Simulation summary

With PBEsol, we obtain for rubidium incorporated on the barium sublattice (RbBa) in ordered Ba0.5Sr0.5Hf0.5Zr0.5O3 (#4) (sublattice concentration 1/4) a lattice parameter a of 5.855 Å, a b of 5.845 Å, a c lattice constant of 8.237 Å, a mean dopant–neighbour distance over the 12 closest atoms of 3.027 Å and a relative change in volume per atom of 0.350 %.

Calculations on a substitutional platinum impurity (PtCu) (site 1 of 2) in Cu (copper) (#12) (sublattice concentration 1/27) with BEEF-vdW yield a density of states N(E) averaged over approximately EF ± 0.4 eV of 0.273 states/eV per atom.

Calculations on a Ge2Si(100) slab (#36) (hydrogen-terminated film, 11.8 Å thick) with r2SCAN yield an ionization potential of 4.54 eV.

Calculations on arsenic incorporated on the oxygen sublattice (AsO) in CoNbO6Sr2 (#225) (sublattice concentration 1/24) with r2SCAN yield a lattice parameter a of 8.044 Å, a mean dopant–neighbour distance over the 2 closest atoms of 1.972 Å and a relative change in volume per atom of 11.24 %.

Calculations on BeS (beryllium sulfide) (#136) with mBJ yield an absorption edge at α = 10 μm⁻¹ of 6.411 eV, a reflectivity at 589 nm of 13.74 %, a RI at 589 nm of 2.178, a 589 nm extinction coefficient of 0.000, a RI at 193 nm of 3.320 and a 193 nm extinction coefficient of 0.153.

Calculations on lutetium incorporated on the yttrium sublattice (LuY) (next to 3 P and 3 Te) in P3SeTe4Y8 (#166) (sublattice concentration 1/16) with optB88-vdW (remark: doubtful: it includes the strain energy of another functional's geometry) yield a substitutional energy of 0.39 eV.

With BEEF-vdW, we obtain for In substituting for Sb in famatinite Cu3SbS4 (I-42m) (1 in 4) a substitutional energy of -0.95 eV.

Calculations on the (010) surface of Mg5CdS6 (C2/m) (11.1 Å film) with LDA (remark: doubtful: it includes the strain energy of another functional's geometry) yield an E_surf of 1.06 J/m².

Calculations on Cu2Pt3 (#164) with HISS yield a theoretical band gap Eg of 0.00 eV.

With HISS, we obtain for a neutral O interstitial in cubic perovskite SrFeO3 (Pm-3m) (35-atom cell) a M_tot per cell of 28 μ_B and a maximum site-projected spin moment of 3.791 μ_B.

With HSE06, we obtain for a (010)-oriented slab of In6Mg5Sr (film thickness ca. 7 Å, Miller indices {110} in the underlying tetragonal lattice, Al substitution at the outermost In positions) an electron work function of 3.79 eV.

Calculations on a neutral arsenic monovacancy (VAs) (site 3 of 3) in AlAs3Ga7N5 (#8) (supercell of 32 atoms) with PBEsol (remark: doubtful: it relaxed to a cell whose proportions differ from the given one's by over 8%) yield a density of states N(E) averaged over approximately EF ± 0.4 eV of 0.136 states/eV per atom.

With HSE06, we obtain for a (101)-oriented slab of GeTh2 (thickness ~12 Å, Sn replacing the outermost Ge atoms) a density of states N(E) averaged over approximately EF ± 0.2 eV of 0.825 states/eV per atom.

Calculations on I substituting for Se (site 2 of 3) in W2SSe3 (Imm2) (8.33% I) with LDA yield a theoretical largest gap near EF of 0.611 eV and a theoretical energy of the lowest unoccupied state relative to the highest occupied state of 0.000 eV.

Calculations on nitrogen incorporated on the phosphorus sublattice (NP) (site 3 of 3) in ordered In0.6Al0.4P0.6Sb0.4 (#8) (sublattice concentration 1/9) with GW (G₀W₀@HSE06) yield a theoretical largest gap near EF of 0.728 eV and a theoretical energy of the lowest unoccupied state relative to the highest occupied state of 0.728 eV.

With r2SCAN, we obtain for a BaGeZn(11-20) slab (#194) (6.6-Å-thick slab) an avg. NN distance rNN of 2.741 Å, a film thickness measured between the outermost atomic centers of 4.664 Å and a separation of the closest pair of atoms of 2.407 Å.